hybrid DFT (HSE06) predicts that Ag3PTe4 [Pmn21] has a calculated least direct gap of 0.64 eV.
hybrid DFT (HSE06) predicts that Mg2NbN3 [C2/c] has a calculated least direct gap of 3.01 eV and a calculated band gap with spin-orbit coupling of 2.30 eV.
r2SCAN+U predicts that BaV3O8 [P21/m] has a calculated least direct gap of 1.75 eV.
hybrid DFT (HSE06) predicts that ZnAlPS [R3m] has a calculated least direct gap of 3.12 eV.
hybrid DFT (HSE06) predicts that calcium tantalum gallium silicate [P321] has a calculated least direct gap of 5.98 eV.
hybrid DFT (HSE06) gives NaBeAsO4 [I-4] a calculated least direct gap of 6.77 eV.
hybrid DFT (HSE06) predicts that Mg8ZnN6 [Fmmm] has a calculated least direct gap of 1.76 eV.
hybrid DFT (HSE06) gives Na3GdCl6 [R-3] a calculated least direct gap of 6.65 eV.
hybrid DFT (HSE06) predicts that barite-type barium selenate has a calculated least direct gap of 6.20 eV.
hybrid DFT (HSE06) predicts that LuZnFeO4 [C2/m] has a calculated least direct gap of 3.64 eV, a density of 7.03 g/cm³ and an energy above competing phases of 17 meV/atom.
hybrid DFT (HSE06) predicts that ordered Cd0.8Zn0.2S [I-4] has a calculated least direct gap of 2.32 eV and a calculated band gap with spin-orbit coupling of 2.30 eV.
hybrid DFT (HSE06) predicts that GeSeS [I212121] has a calculated least direct gap of 3.00 eV.